Calculated properties

We ran r²SCAN+rVV10 on Pr6SiP4 in Cmcm and found that its elongation of the equilibrium shape is 1.02, its flatness of the equilibrium shape is 1.024, its share of the equilibrium shape on its main form of face is 37 %, its mean surface energy of the equilibrium shape is 1.02 J/m², its formation energy of a 5 nm particle is -1.215 eV per atom and its sphericity of the equilibrium shape is 0.88.
When Zr4N3 in C2/m is calculated with DFT (r2SCAN), the elongation of the equilibrium shape is 1, the flatness of the equilibrium shape is 1.03, the share of the equilibrium shape on its main form of face is 63.1 %, the mean surface energy of the equilibrium shape is 1.67 J/m², the formation energy of a 5 nm particle is -1.497 eV per atom and the sphericity of the equilibrium shape is 0.83.
We ran DFT (r2SCAN) on W3Al4Ge2 in C2 and found that its elongation of the equilibrium shape is 1.09, its flatness of the equilibrium shape is 1.01, its mean surface energy of the equilibrium shape is 2.01 J/m², its formation energy of a 5 nm particle is 0.150 eV per atom and its sphericity of the equilibrium shape is 0.95.
When CaCuO2 in P4/mmm is calculated with r²SCAN+rVV10, the elongation of the equilibrium shape is 1, the flatness of the equilibrium shape is 1.34, the share of the equilibrium shape on its main form of face is 30 %, the mean surface energy of the equilibrium shape is 1.47 J/m², the formation energy of a 5 nm particle is -1.922 eV per atom and the sphericity of the equilibrium shape is 0.95.
When Ca8Y in I4/mmm is calculated with DFT (r2SCAN), the elongation of the equilibrium shape is 1.12, the flatness of the equilibrium shape is 1, the mean surface energy of the equilibrium shape is 0.48 J/m², the formation energy of a 5 nm particle is 0.215 eV per atom and the sphericity of the equilibrium shape is 0.92.
We ran DFT (r2SCAN) on Zr3C2Bi in P63/mmc and found that its elongation of the equilibrium shape is 1, its flatness of the equilibrium shape is 1.648, its share of the equilibrium shape on its main form of face is 52 %, its mean surface energy of the equilibrium shape is 1.29 J/m², its formation energy of a 5 nm particle is -0.669 eV per atom and its sphericity of the equilibrium shape is 0.87.
We ran r²SCAN+rVV10 on La10Bi3Te3 in P-62m and found that its elongation of the equilibrium shape is 1.01, its flatness of the equilibrium shape is 1, its share of the equilibrium shape on its main form of face is 45 %, its mean surface energy of the equilibrium shape is 0.91 J/m², its formation energy of a 5 nm particle is -0.944 eV per atom and its sphericity of the equilibrium shape is 0.95.
When Gd3MgO in Pm-3m is calculated with r²SCAN+rVV10, the elongation of the equilibrium shape is 1, the flatness of the equilibrium shape is 1, the share of the equilibrium shape on its main form of face is 44 %, the mean surface energy of the equilibrium shape is 1.118 J/m², the formation energy of a 5 nm particle is -1.070 eV per atom and the sphericity of the equilibrium shape is 0.95.
We ran DFT (r2SCAN) on rutile tin dioxide and found that its elongation of the equilibrium shape is 1.3, its flatness of the equilibrium shape is 1, its share of the equilibrium shape on its main form of face is 34 %, its mean surface energy of the equilibrium shape is 1.56 J/m², its formation energy of a 5 nm particle is -1.718 eV per atom and its sphericity of the equilibrium shape is 0.933.
When LiCuF4 in I4/mcm is calculated with r²SCAN+U, the elongation of the equilibrium shape is 1.232, the flatness of the equilibrium shape is 1, the share of the equilibrium shape on its main form of face is 45 %, the mean surface energy of the equilibrium shape is 0.29 J/m², the formation energy of a 5 nm particle is -2.023 eV per atom and the sphericity of the equilibrium shape is 0.92.
We ran r²SCAN+rVV10 on chalcopyrite CaGeN2 and found that its elongation of the equilibrium shape is 1.03, its flatness of the equilibrium shape is 1, its share of the equilibrium shape on its main form of face is 32 %, its mean surface energy of the equilibrium shape is 1.77 J/m², its formation energy of a 5 nm particle is -0.685 eV per atom and its sphericity of the equilibrium shape is 0.94.
When Hf2Pt3 in I4/mmm is calculated with DFT (r2SCAN), the elongation of the equilibrium shape is 1.14, the flatness of the equilibrium shape is 1, the share of the equilibrium shape on its main form of face is 30.8 %, the mean surface energy of the equilibrium shape is 1.86 J/m², the formation energy of a 5 nm particle is -0.922 eV per atom and the sphericity of the equilibrium shape is 0.95.